First-principles data

Ti on an outer site of S in free-standing monolayer TiS3 by rev-vdW-DF2 (remark: depends on the cell's size; such values missed their lab check) => (0/1−) acceptor level above the valence band 0.47 eV, (0/1−) acceptor level below the conduction band -0.17 eV, charge-state transition energy E(0/-1) on the absolute vacuum scale -5.11 eV
F-43m GaAs with [Mg_Ga] = 1.4×10²¹ cm⁻³ (6.25% of Ga sites), regularly spaced neutral dopants, constrained to the pristine r2SCAN cell, no SO coupling by r2SCAN (remark: the same calculation in HSE06 missed its lab check) => shift of the absorption edge to higher energy 0.699 eV, optical (conductivity) effective mass of holes 0.473 m_e, unscreened Drude plasma energy 2.00 eV
Si0.5Ge0.5(100)-(2×1), with one H on each dimer atom versus amorphous SiO2 with 4.1 OH per nm², initial uptake of tricarbonyl(trimethylenemethane)ruthenium with no inhibitor, under 10 Pa of precursor by transition-state theory on optB88-vdW//r²SCAN+rVV10 (no better than guessing on published processes) (remark: r2SCAN+rVV10 missed its lab check on sticking probabilities; first steps on ideal surfaces, not a film's selectivity; one patch of a glass that a learned potential made; the reference surface relaxed to a lower form; the slab has a lower form; this approach missed its lab check on selectivity; uptake on H-terminated SiGe is rough) => log10 of the uptake rate on H-terminated SiGe over that on SiO2 (150 °C) -11.3
Pbcn-phase Hf$_{0.5}$Zr$_{0.5}$O$_2$, stress-free, Hf$_{16}$Zr$_{16}$O$_{64}$ SQS supercell, one configuration by r2SCAN => calculated band gap 5.09 eV
Cl adlayer on the Al-terminated RuAl(100) surface, slab cell with a surface area of 1.07 nm² by rev-vdW-DF2 (remark: not checked against measurements; at best metastable in rev-vdW-DF2; a forced packing, past saturation; lies above a mixture of thinner and denser layers in rev-vdW-DF2) => mean energy of formation per adsorbate from Cl$_2$(g) at 13.0 per nm² -1.52 eV
GaAs (F-43m) with Al on 6.25% of the Ga sites (1.4×10²¹ cm⁻³), periodic array of neutral dopants, at the undoped r2SCAN lattice, no spin-orbit coupling by TASK on r²SCAN geometries (remark: not checked against measurements) => host-core-aligned shift of the valence band maximum (VBM) with doping -0.029 eV, valence-band-edge spectral weight after doping 99 %, Al-projected weight of the valence-band edge 0.8 %, shift of the conduction band minimum on doping, referenced to the host atomic cores 0.087 eV, remaining spectral weight at the bottom of the conduction band 98 %, CBM weight on Al 1.1 %
a-SiO$_2$ with 4.1 OH/nm², reaction O-H* + SiH3(NEt2) → O-SiH3* + HNEt2 (first ligand exchange), in-plane supercell area 1.45 nm² by r²SCAN+rVV10 (remark: not checked against measurements; one patch of a glass that a learned potential made) => E$_{ads}$ of the unreacted molecule (negative = bound) -1.11 eV, energy of the separated products relative to the separated reactants -0.69 eV, best-site reaction energy including product desorption, from separated reactants to separated products (best of the sites found) -0.80 eV, reaction energy excluding product desorption (separated reactants to adsorbed products) -1.24 eV, desorption energy of the gaseous product 0.56 eV
a-Al$_2$O$_3$ (7.2 OH/nm²), SiCl4 adsorbed, in-plane cell area 1.11 nm² by r²SCAN+rVV10 (remark: includes a surface proton's move; one patch of a glass that a learned potential made; the slab has a lower form) => nearest-neighbor distance from the molecule's Si to surface O 1.71 Å, nearest-neighbor distance from the molecule's Cl to surface H 2.11 Å, percentage elongation of the most stretched Si-Cl bond of the adsorbate 16 %, net molecular charge in the adsorbed state (Bader partitioning) 0.01 e